Computed values

formula	case	functional	remark	result
Ru(acac)2(CO)2* → Ru(CH3C(O)CHC(CH2)O)(acac)(CO)2* + H* (acac = acetylacetonate) on Ru(10-15) with a preadsorbed NH layer of 5.9 per nm²	1.69 nm² cell, acac: acetylacetonate	harmonic transition-state theory on RPBE//rev-vdW-DF2	the search may have missed a lower arrangement of the layer; may be too fast, as any rise to the separated fragments isn't counted; the reactant is unbound in this method, so this means little	log10 of the forward rate constant in s⁻¹ (200 °C) 2.6; log10 of the forward rate constant in s⁻¹ (300 °C) 4.4; log10 of the forward rate constant in s⁻¹ (400 °C) 5.6
reaction Ir(MeCp)(cod)* → Ir(MeCp)* + cod* on Ir(211) precovered with 7.7 CO per nm²	1.82 nm² cell, cod: 1,5-cyclooctadiene	harmonic transition-state theory on optB88-vdW//rev-vdW-DF2	the same calculation in rev-vdW-DF2 missed its lab check on clean surfaces' barriers; a lower path may have been missed; DFT didn't follow the whole path; may be too fast, as any rise to the separated fragments isn't counted	log10 of the forward rate constant in s⁻¹ (200 °C) -3.7; log10 of the forward rate constant in s⁻¹ (300 °C) -0.9; log10 of the forward rate constant in s⁻¹ (400 °C) 1.1; log10 of the reaction probability per collision from the gas (300 °C, if the layer doesn't block it) -7.7